Simulation summary

According to PBE, SnReS₂Te₂ (P-6m2) has an electronic density of states near the Fermi level (within about 0.2 eV) of 0.556 states/eV per atom, a spin polarization near the Fermi level of 6.55 % and a highest spin moment of any atom of 0.191 Bohr magnetons.